Computed values

| Formula | Symmetry | Case | Method | Remark | Defect formation energy [eV] |
|---|---|---|---|---|---|
| S3Zr2 | R-3 | H(i)^{×} center, supercell of 40 atoms, under zirconium-rich conditions | PET-OMat-S (machine-learned potential) | - | 0.5 |
| SSeSn2 | R3m | V(Se)^{×} center, 28-atom cell, μi = μi(pure element) | DFT-HSE06 | doubtful: it includes the strain energy of another functional's geometry | 1.8 |
| La12ScY3 | P4/mmm | Y(La)^{×} center (site 3 of 5), 32-atom cell, μi = μi(pure element) | DFT (LDA) | doubtful: it includes the strain energy of another functional's geometry | 0.1 |
| BaGeP2 | I-42d | V(Ge)^{×} center, 32-atom cell, μi = μi(pure element) | r2SCAN+SOC | doubtful: it includes the strain energy of another functional's geometry | 3.4 |
| InPd2 | C2/m | V(Pd)^{×} center (next to 5 In and 7 Pd), supercell of 36 atoms, under palladium-rich conditions | DFT-HSE06 | doubtful: it includes the strain energy of another functional's geometry | 1.4 |
| HfP4Zr3 | Pm-3m | V(Zr)^{×} center, 32-atom cell, μi = μi(pure element) | DFT-PBEsol | doubtful | 3.2 |
| Ga6MgZn | P4/mmm | V(Ga)^{×} center (next to 8 Ga and 4 Mg), 32-atom cell, μi = μi(pure element) | PET-MAD-S 1.6 (machine-learned potential) | - | 0.0 |
| Na2In2SiS6 | Cc | neutral S interstitial, 44-atom cell, from the pure elements | DFT-HSE06 | - | 1.1 |
| perovskite CaCsH3 | - | V(H)^{×} center, 40-atom cell, μi = μi(pure element) | rVV10 | doubtful: it includes the strain energy of another functional's geometry | 1.4 |
| K2SbScTe4 | P2/m | Sb(Sc)^{×} center, 32-atom cell, μi = μi(pure element) | SevenNet-0 (machine-learned potential) | - | 2.9 |
| Ir3W2Zn | P4/mmm | N(i)^{×} center, 24-atom cell, μi = μi(pure element) | PET-OMat-S (machine-learned potential) | - | 0.9 |
| Au3Ga4IrLa2 | P-4m2 | V(Au)^{×} center (5-fold site), 30-atom cell, μi = μi(pure element) | DFT-r2SCAN | - | 1.9 |
| AlN8ScY6 | R-3m | V(N)^{×} center (site 1 of 4), 48-atom cell, μi = μi(pure element) | DFT-r2SCAN | - | 3.7 |
| MgO8Zn7 | Cm | V(Zn)^{×} center (site 5 of 7), 32-atom cell, μi = μi(pure element) | DFT-PBEsol | - | 5.6 |
| Cd6SSe7Zn2 | P3m1 | V(Se)^{×} center (site 4 of 7), 48-atom cell, μi = μi(pure element) | DFT-HSE06 | doubtful: it includes the strain energy of another functional's geometry | 2.9 |
| As5B3Ga3N | P2 | V(B)^{×} center (next to 4 As), 24-atom cell, μi = μi(pure element) | DFT (LDA) | doubtful: it includes the strain energy of another functional's geometry | -0.1 |
| BiSbSe3 | Pmn2_1 | V(Se)^{×} center (site 3 of 6), 40-atom cell, μi = μi(pure element) | TPSS | doubtful: it includes the strain energy of another functional's geometry | 1.5 |
| Lu4O9Sr3 | R3 | Lu(Sr)^{×} center (site 1 of 3), 32-atom cell, μi = μi(pure element) | DFT-PBEsol | - | 1.0 |
| As5Ga4In2Sb | C2 | As(i)^{×} center, 24-atom cell, μi = μi(pure element) | PET-MAD-S 1.6 (machine-learned potential) | - | 2.6 |
| InScYZn | F-43m | Y(Zn)^{×} center, 32-atom cell, μi = μi(pure element) | r2SCAN+SOC | - | 1.3 |
| AgLa2Mg4Rh | Amm2 | V(Mg)^{×} center (next to 2 Ag, 5 La, 4 Mg and 1 Rh), 32-atom cell, μi = μi(pure element) | SevenNet-0 (machine-learned potential) | - | 1.0 |
| Ag7Al | P-1 | N(i)^{×} center, supercell of 24 atoms, under silver-rich conditions | DFT-r2SCAN | - | 1.8 |
| KNbO4Rb2 | I-42m | O(i)^{×} center, 32-atom cell, μi = μi(pure element) | r2SCAN+D3(BJ) | - | 0.1 |
| GePd3Y4 | Pmm2 | V(Y)^{×} center (next to 1 Ge and 6 Pd), 32-atom cell, μi = μi(pure element) | MACE-MPA-0 (machine-learned potential) | - | 3.0 |